antiparallel bilayer HfSe2 halfway between the AbC AcB and AbC BaC stackings, under a vertical pressure of 4 GPa, sites lettered from the bottom, anions in capitals
functional: r2SCAN+rVV10
remark: not checked against measurements
enthalpy difference ΔH with respect to the AbC AcB stacking order: 36.99 meV per unit cell
interlayer spacing d (between the facing atomic planes): 2.890 Å

antiparallel bilayer PtSe2 halfway between the AbC AcB and AbC BaC stackings, under a vertical pressure of 8 GPa, sites lettered from the bottom, anions in capitals
functional: HSE06-D3(BJ) on r2SCAN+rVV10 geometries
remark: not checked against measurements; sensitive to the layer spacing, which this method didn't relax
enthalpy difference ΔH with respect to the AbC AcB stacking order: 112.31 meV per unit cell